Simulation summary

Q: What does GGA-PBEsol give for trigonal ZnCoSr2O2Se2 in P3m1, trigonal (-1.5% uniaxial deformation along [11-20], cell otherwise fixed) (remark: not the ground state)?
A: The strain energy is 1.448 meV atom⁻¹ and the uniaxial tensile stress (negative in compression) is -1.685 GPa.

Q: What does GGA-PBEsol give for tetragonal AcSBr in P4/nmm, tetragonal (+2.4% [001] uniaxial strain)?
A: The strain energy is 4.051 meV atom⁻¹ and the uniaxial tensile stress (negative in compression) is 1.750 GPa.

Q: What does rev-vdW-DF2 give for trigonal TlCdCsCl6 in P312, trigonal (+1.5% (0001) biaxial strain)?
A: The strain energy is 1.325 meV atom⁻¹ and the average in-plane stress (σxx + σyy)/2 (tensile > 0) is 0.383 GPa.

Q: What does PET-OMat-S (machine-learned potential) give for tetragonal Al3Ru2 in I4/mmm, tetragonal (-2% [100] uniaxial strain)?
A: The strain energy is 4.034 meV atom⁻¹ and the uniaxial tensile stress (negative in compression) is -4.700 GPa.

Task: estimate the SevenNet-l3i5 (machine-learned potential) result for trigonal Ga2InN3 in P3m1, trigonal (+2.4% (0001) biaxial strain).
Answer: strain energy 14.55 meV atom⁻¹ and average in-plane stress (σxx + σyy)/2 (tensile > 0) 7.114 GPa

Q: What does GGA-PBEsol give for kesterite-type SnZnCu2S4 (-1.5% [001] uniaxial strain)?
A: The strain energy is 0.712 meV atom⁻¹ and the uniaxial tensile stress (negative in compression) is -0.772 GPa.

Task: estimate the GGA-PBEsol result for γ-P3N5 (-3% [100] uniaxial strain).
Answer: strain energy 23.38 meV atom⁻¹ and uniaxial tensile stress (negative in compression) -27.23 GPa

Q: What does PET-OMAD-S (machine-learned potential) give for rhombohedral Al7As2Sb5 in R3m, rhombohedral (+1% [11-20] uniaxial strain)?
A: The strain energy is 0.654 meV atom⁻¹ and the uniaxial tensile stress (negative in compression) is 0.768 GPa.

Q: What does GGA-PBEsol give for rhombohedral Hg3MgSeTe3 in R3m, rhombohedral (+0.8% (0001) biaxial strain)?
A: The strain energy is 0.949 meV atom⁻¹ and the average in-plane stress (σxx + σyy)/2 (tensile > 0) is 0.569 GPa.

Q: What does rVV10 give for rhombohedral Se4O9 in R-3, rhombohedral (-1% (0001) biaxial strain)?
A: The strain energy is 1.046 meV atom⁻¹ and the average in-plane stress (σxx + σyy)/2 (tensile > 0) is -1.379 GPa.

Q: What does r²SCAN give for cooperite (PtS) (-1.5% uniaxial deformation along [100], cell otherwise fixed)?
A: The strain energy is 2.886 meV atom⁻¹ and the uniaxial tensile stress (negative in compression) is -3.338 GPa.

Q: What does r2SCAN+D3(BJ) give for monoclinic PtHgCl6 in C2/m, monoclinic (+1.5% [001] uniaxial strain)?
A: The strain energy is 0.473 meV atom⁻¹ and the uniaxial tensile stress (negative in compression) is 0.412 GPa.

Q: What does rev-vdW-DF2 give for monoclinic AuPS2 in Pm, monoclinic (+2% (100) biaxial strain)?
A: The strain energy is 5.981 meV atom⁻¹ and the average in-plane stress (σxx + σyy)/2 (tensile > 0) is 2.114 GPa.

Task: estimate the MACE-MPA-0 (machine-learned potential) result for tetragonal SnHgAg2S4 in I-42m, tetragonal (+1% uniaxial deformation along [001], cell otherwise fixed).
Answer: strain energy 0.459 meV atom⁻¹ and uniaxial tensile stress (negative in compression) 0.575 GPa

Task: estimate the r²SCAN result for monoclinic TaInSe4 in P2/c, monoclinic (+2% [100] uniaxial strain).
Answer: strain energy 1.651 meV atom⁻¹, uniaxial tensile stress (negative in compression) 1.091 GPa and DOS within ~0.4 eV of EF 0.127 states/eV per atom

Q: What does r²SCAN give for orthorhombic Zn7CdSe2Te6 in Pmm2, orthorhombic (+1.6% (010) biaxial strain)?
A: The strain energy is 4.256 meV atom⁻¹ and the average in-plane stress (σxx + σyy)/2 (tensile > 0) is 1.514 GPa.